[rMS-RPBEl] BaSrAl₂Ga₂O₈ in P-3 (remark: doubtful: the cell and its end members may not have kept one structure): energy of mixing from BaSrAl4O8 and BaSrGa4O8 in the P-31m structure = 1.374 meV/atom
[rMS-RPBEl] BaSrAlGa₃O₈ in P3 (remark: doubtful: the cell and its end members may not have kept one structure): energy of mixing from BaSrAl4O8 and BaSrGa4O8 in the P-31m structure = 1.697 meV/atom